Simulation summary

With LAK on r2SCAN geometries, we obtain for an O atom (bonded to 2 Ga and 2 Zn at 1.86 to 2.30 Å) in a-GaZnO (Ga:Zn = 1:5) (defect-free, quenched sample 7) (remark: such values missed their lab check; a learned potential made the glass) a quadrupole coupling C_Q of ¹⁷O of -3.31 MHz.
Calculations on a copper interstitial defect adjacent to hafnium-site magnesium in monoclinic hafnia in P2_1/c, monoclinic (charge +2, spin 1/2, about C1 symmetry, nucleus: Cu with 4 O at 1.81 to 1.84 Å, 1 Mg at 2.49 Å and 1 Hf at 2.65 Å, part of the defect, 3.57 Å from the atom with the most spin) with HSE06 yield a net spin on the atom (in its Voronoi cell) of -0.002 electrons and a net d spin on the atom (in its PAW sphere) of -0.001 electrons.
Calculations on Co on C's site in C in Fd-3m (charge 0, spin 1/2, about C2v symmetry, nucleus: Co with 4 C at 1.73 to 1.75 Å, part of the defect and with the most spin) with HSE06 (remark: not checked against measurements) yield a quadrupole coupling eQVzz/h of ⁵⁹Co of -164 MHz and a field-gradient asymmetry η of 0.27.
With HSE06-D3//r2SCAN+rVV10, we obtain for adsorbed OH on a bare α-Al2O3 (1-102) surface (coverage 0.82 per nm², intact) (remark: not checked against measurements; the gap nearly closes, so it's sensitive to the cell and method) an adsorption energy (negative if bound) of -1.13 eV.
With ωB97M-V//ωB97X-D3(BJ), we obtain for the gas-phase dissociative ionization e⁻ + SeMe(OtBu) → SeMe⁺ + OtBu + 2 e⁻ (remark: not checked against measurements) a thermochemical threshold energy at 0 K of 11.10 eV.
With r2SCAN with half a core hole, we obtain for an O atom (neighbours Zn at 1.95 Å (which has 4 O), In at 2.12 Å (6 O), In at 2.22 Å (6 O), Zn at 2.26 Å (6 O)) in a-InGaZnO (In:Ga:Zn = 2:1:3) (defect-free, quenched sample 3, 1 eV broadening, energy scale calibrated to ZnO's measured peak) (remark: such values missed their lab check; a learned potential made the glass) an onset of the O K-edge absorption (where the cross-section reaches 0.25 Mb) of 531.49 eV, a centroid of the O K-edge absorption (over 528 to 548 eV) of 538.47 eV, a peak energy of the O K-edge absorption (1st of 4 peaks) of 533.5 eV, a peak energy of the O K-edge absorption (2nd of 4 peaks) of 536.7 eV, a peak energy of the O K-edge absorption (3rd of 4 peaks) of 539.8 eV and a peak energy of the O K-edge absorption (4th of 4 peaks) of 546.0 eV.
With r2SCAN+rVV10, we obtain for a C dangling bond backed by three Si near the nitrided SiO2/4H-SiC interface on the polar faces (0.9 Å into the 4H-SiC from interface 2, the C face, (000-1), of 4H-SiC against nitrided SiO2, total charge 0, reaction: C-H + H′2 → C-H′ + HH′) (remark: one path at one site in one model; the same calculation in HSE06 missed its lab check) a forward barrier of 2.44 eV, a reverse barrier of 2.45 eV and a reaction energy (final less initial state) of 0.00 eV.
Calculations on a C atom (in C9H24N3Zr; bonded to 3 H and N; one of 3 alike) of the adsorbed product of the step O-H* + Zr(NEtMe)4 → O-Zr(NEtMe)3* + HNEtMe on hydroxylated hexagonal La2O3(0001) (10.0 OH/nm²) (coverage 0.83 per nm²) with PBEsol ΔSCF on r2SCAN+rVV10 geometries (remark: its lab check passed, but had no case like this; one of several forms of this termination; the surface is metastable, as it has a lower form; the product may have lower forms; a little less sure, as it converged slowly) yield a core-level C 1s binding energy (from the vacuum level of the adsorbate-free surface, calibrated to one measured line) of 289.23 eV.
Calculations on zirconium-site gold in ZrC (zirconium carbide) in Fm-3m, cubic with r²SCAN yield a Bader charge of Au of 0.29 e, a magnetic moment of Au of 0 μB, a relaxation volume of -1.9 Å³ and a shortest Au-C distance of 2.38 Å.
With LAK on r2SCAN geometries, we obtain for a Zn atom (bonded to 5 O at 1.93 to 2.34 Å) in a-InZnO (In:Zn = 2:1) (defect-free, quenched sample 6) (remark: such values missed their lab check; a learned potential made the glass) a quadrupole coupling C_Q of ⁶⁷Zn of -20.3 MHz.
With r2SCAN+rVV10, we obtain for the ligand transfer F* + SiCl(CH3)3 → Cl* + SiF(CH3)3, which hands Cl to a top Zn atom (originally bonded to 5 F) on ZnF2(110) (1.65 nm² cell) a length of the new Cl-Zn bond in the product of 2.59 Å.
Calculations on the reaction Ta((CH3)3CN)(N(CH3)2)2(NH)* + H* → Ta((CH3)3CN)(N(CH3)2)(NH)* + HN(CH3)2* on N-terminated ε-TaN(10-11) with rev-vdW-DF2 (remark: this method missed its lab check) yield an activation barrier from the separately adsorbed reactants of 1.98 eV.
Calculations on a C atom (bonded to O and 2 C, and to N of the surface) of intact adsorbed hexafluoroacetylacetone (enol) on bare, unpassivated (10-10) GaN (coverage 1.01 per nm²) with PBEsol ΔSCF on r2SCAN+rVV10 geometries (remark: not checked against measurements; at best metastable, as a reacted form is lower) yield a core-level C 1s binding-energy shift (relative to C bonded to O and 2 C in gaseous Hhfac, 1.23, 1.43 and 1.54 Å from its heavy neighbours) of -1.53 eV.
With HSE06, we obtain for oxygen-site nitrogen adjacent to silicon-site boron in zircon-type hafnium silicate (charge +3, spin 1/2, about C1 symmetry, nucleus: Si with 4 O at 1.62 to 1.64 Å, 3.06 Å from the atom with the most spin) (remark: the isotropic part lacks core polarization) an isotropic ²⁹Si hyperfine coupling a of 0.05 MHz and an axial ²⁹Si hyperfine coupling b (A∥ = a + 2b) of -0.47 MHz.
Calculations on InGaZnO4:Ti (R3m) at a doping concentration of 4.9×10²⁰ cm⁻³ (4% of Zn replaced) (crystal with Ga and Zn in separate layers, periodic array of neutral dopants, at the undoped r2SCAN lattice, no spin-orbit coupling) with r²SCAN (remark: the same calculation in HSE06 missed its lab check) yield a Fermi level above the valence band edge of 2.859 eV, a rise of the absorption edge of 1.116 eV, an optical effective mass of the electrons of 0.425 m_e and a unscreened plasma energy of 1.78 eV.
Calculations on an interstitial N2 molecule in amorphous In-Ga-Zn oxide (In:Ga:Zn = 1:2:1) (mean over sites beside voids) with DD-PBE0 (remark: a learned potential made the glass; not checked against measurements; a lower hop is often missed; one hop doesn't show how mobile it is) yield a lowest single-hop barrier (charge 0, N2 moves to another place) of 2.14 eV.
Calculations on HfO2:(La,F) in the polar Pca2₁ phase, 12.5% cation-site La and 6.25% anion-site F (stress-free, one quasi-random Hf28La4O60F4 cell) with r2SCAN+rVV10 (remark: not checked against measurements) yield a mean optical permittivity of 4.57.
With TASK on r2SCAN geometries, we obtain for cerium-doped Zn2SnO4 (P4122) (Ce on 3.12% of Zn sites, 7.7 × 10²⁰ Ce atoms per cm³) (periodic array of neutral dopants, site beside 4 O, at the undoped r2SCAN lattice, no spin-orbit coupling) (remark: not checked against measurements; the relaxation didn't fully converge) a dopant scattering potential for electrons (rms matrix element times cell volume, between states 0.63 Å⁻¹ apart and 1.11 eV from the band edge) of 48 eV Å³.
With HSE06-D3(BJ) on r2SCAN+rVV10 geometries, we obtain for a parallel bilayer of GaSe-type InS on SnSe2 midway between AbC AbbA and AbC BccB stacking (sites lettered from the bottom, anions in capitals, strained to a common lattice) (remark: not checked against measurements; sensitive to the layer spacing, which this method didn't relax) an energy relative to AbC AbbA stacking of 28.38 meV per unit cell.
Calculations on the product complex for the gas-phase ligand-exchange reaction BBr3 + Al(CH3)2Cl → BBr2Cl + Al(CH3)2Br (singlet) with ωB97M-V//ωB97X-D3(BJ) (remark: not checked against measurements) yield an enthalpy at 298 K relative to the separated reactants of -43.2 kJ/mol.
With r²SCAN, we obtain for zinc-site silicon adjacent to zinc-site magnesium in wurtzite zinc oxide (charge +2, Cs symmetry, local vibrational mode: the 8th highest of 9 found about its light atoms, in a phonon gap) (remark: its lab check passed, but had no case like this; further local modes may be missing) an isotope shift of the harmonic wavenumber (²⁶Mg in place of ²⁴Mg at the defect's Mg) of -4.7 cm-1.
With HSE06, we obtain for interstitial H close to the interface of HfO2 on the In-terminated (001) surface of InAs (6.2 Å into the InAs from interface 1, the upper cation-terminated (001) face of InAs against HfO2, bonded to 1 As at charge +1, bonded to 1 In at charge -1, Fermi level at the VBM of InAs, against H2 molecules) (remark: one site in one model; its depth differs with its charge; not checked against measurements) a formation energy (charge -1) of 2.21 eV.
Calculations on a molybdenum interstitial defect in zincblende zinc sulphide (with the pure elements as reservoirs) with r2SCAN with HSE06 band edges (remark: a lower state may be missing; not checked against measurements) yield a formation energy with Fermi level in mid gap of 4.39 eV and a most stable charge with Fermi level in mid gap of 1 e.
Calculations on the V_N–Ar complex in WN (tungsten mononitride) in Pm-3m, cubic with RPBE on rescaled r2SCAN geometries (remark: not checked against measurements; the lowest interstitial has a host atom off its site, which may take a high barrier to reach; in the undisturbed crystal it would dissolve less, bind to vacancies much more strongly and perhaps move faster; the small cell strains the interstitial, raising its energy) yield a log10 of the vacancies per host atom needed to trap half of the Ar (100 °C) of -47.4, a log10 of the vacancies per host atom needed to trap half of the Ar (400 °C) of -26.0 and a log10 of the vacancies per host atom needed to trap half of the Ar (800 °C) of -16.1.
Calculations on the reaction O-SiHMe2* + O3 → O-SiHMe(OOOMe)* (oxidant's insertion; following O-H* + SiH2Me2 → O-SiHMe2* + H2; the grafted Si is bonded to one O of the surface) on low-cristobalite SiO2(101) with 4.9 single silanol groups per square nanometre (1.63 nm² cell) with r2SCAN+rVV10 (remark: not checked against measurements; a lower path may exist; a spin crossing wasn't calculated; one determinant describes ozone poorly; other bonds change too) yield an activation barrier (from the adsorbed state) of 0.83 eV, a transition-state energy (relative to the separated reactants) of 0.46 eV, a reverse barrier of 3.56 eV and an overall barrier (largest rise from any state to a later one) of 0.83 eV.
With r²SCAN, we obtain for CdSe (cadmium selenide) in F-43m, cubic (in shear on (111) along [1-10], other stresses relaxed) a strain normal to the plane (at 38.5% shear strain) of -3.4 %.
Calculations on the reaction SiHCl3* → SiHCl2* + Cl* on Ni-terminated δ-Ni2Si(100) (axes b < a < c) precovered with 2.9 PF3 per nm² (1.05 nm² cell) with rev-vdW-DF2 (remark: the layer rearranges into a higher form than its reference, and a lower one may exist) yield a Cl-Si distance in the transition state (breaking bond) of 3.27 Å, a magnitude of the transition state's imaginary frequency (rigid slab) of 63 cm-1, a net Bader charge on the adsorbate in the transition state of -0.45 e and a zero-point correction to the forward barrier of -0.01 eV.
With RPBE, we obtain for C diffusion along the Σ13 (320)[001] symmetric tilt grain boundary in fcc Cu (remark: the same calculation in r2SCAN missed its lab check) a migration barrier of the interstitial C (along [001]) of 0.65 eV and a migration barrier of the interstitial C (along [2-30]) of 1.10 eV.
With r²SCAN, we obtain for Zn on Hf's site near the interface of amorphous HfO2 on amorphous InGa3Zn2O8 (0.9 Å into the amorphous HfO2 from interface 2, at a site bonded to 6 O, Fermi level at the VBM of amorphous InGa3Zn2O8, against hcp Zn and hcp Hf) (remark: one site in one model; includes a wider rearrangement of the stack; not converged with the cell's size; not checked against measurements) a formation energy (charge +2) of 9.15 eV and a formation energy (charge +1) of 9.24 eV.
Calculations on the intermediate in the aqueous cleavage of the Si-N bond of Si(OH)3-NHSi(OH)3 (a cluster model of silicon nitride) by HF with HCl (3 further explicit waters, etchant at 1 mol/L, its parts already together, associative path; at this point: adduct) with B3LYP-D4/C-PCM yield a Si-N distance (bond to the leaving group) of 1.971 Å, a Si-F distance (new bond) of 1.704 Å and an angle between the new bond and the bond to the leaving group of 180 degrees.
With r2SCAN-D4/SMD//B3LYP-D4, we obtain for the aqueous cleavage of the Si-Si bond of SiH2(SiH3)-SiH3 (a cluster model of silicon) by HF (2 further explicit waters, etchant at 1 mol/L, associative path) (remark: this method missed its lab check; the change with temperature is unreliable) a log10 of the Eyring rate per bond in s⁻¹ (80 °C, 1 mol/L of etchant) of -5.6.
Calculations on MoOCl on Mo3Si(110) with Si termination and an O precoverage of 8.9 per nm² (1.35 nm² cell) with rev-vdW-DF2 (remark: the surface itself rearranges; the layer rearranges into a higher form than its reference, and a lower one may exist; the layer has a lower arrangement that the search missed) yield a net Bader charge on the adsorbate of -0.70 e, a work function change on adsorption of 0.19 eV and a highest harmonic wavenumber of the adsorbate of 640 cm-1.